DFT results

BaNi3(11-20) surface [R-3m, no. 166], 4.1 Å film | DFT-PBEsol | electronic density of states near the Fermi level (within about 0.2 eV) 1.735 states/eV per atom | degree of spin polarisation around E_F -60.45 % | highest spin magnetic moment among all atomic sites 0.505 μB
LaIrZn(001) surface [Pnma, no. 62], 12.3 Å film | DFT-HSE06 | electronic density of states near the Fermi level (within about 0.2 eV) 0.385 states/eV per atom
Sc3SnO [P4/mbm] | DFT-PBEsol | electronic density of states near the Fermi level (within about 0.2 eV) 0.874 states/eV per atom | G_H 40.51 GPa | polycrystalline Young's modulus (Hill) 107.7 GPa | elastic tensor component C11 185.1 GPa | elastic tensor component C12 67.32 GPa | elastic tensor component C13 87.16 GPa
Hf2VZn [P4/mmm], (110) surface, 11.6 Å film | DFT-HSE06 | electronic density of states near the Fermi level (within about 0.2 eV) 0.838 states/eV per atom
HfZr4Zn5(110) surface [P4/mmm, no. 123], 4.6 Å film | optB88-vdW | electronic density of states near the Fermi level (within about 0.2 eV) 0.960 states/eV per atom
Ni2GaGe2 [Pmmn], (100) surface, 8.0 Å film | DFT-PBEsol | electronic density of states near the Fermi level (within about 0.2 eV) 0.391 states/eV per atom
ScZnIn2, thin (001)-oriented layer, about 7 Å thick ({0001} on the underlying hexagonal axes), with Mg for the outermost In | optB88-vdW | electronic density of states near the Fermi level (within about 0.2 eV) 0.746 states/eV per atom
La2AsSe(001) surface [I41/amd, no. 141], 9.1 Å film | DFT-HSE06 | electronic density of states near the Fermi level (within about 0.2 eV) 0.344 states/eV per atom
elemental selenium(110) surface [Cmcm, no. 63], 8.7 Å film | DFT-r2SCAN (remark: doubtful) | electronic density of states near the Fermi level (within about 0.2 eV) 0.487 states/eV per atom
rutile vanadium(IV) oxide(110) surface [P42/mnm, no. 136], 12.8 Å film | vdW-DF2 | electronic density of states near the Fermi level (within about 0.2 eV) 0.339 states/eV per atom | degree of spin polarisation around E_F 99.81 % | highest spin magnetic moment among all atomic sites 1.227 μB
La3Pd2Si2N3 [I4/mmm], (100) surface, 5.8 Å film | DFT-HSE06 | electronic density of states near the Fermi level (within about 0.2 eV) 0.308 states/eV per atom
Hf2PdAu3 [P4mm, no. 99] | DFT-r2SCAN | electronic density of states near the Fermi level (within about 0.2 eV) 0.251 states/eV per atom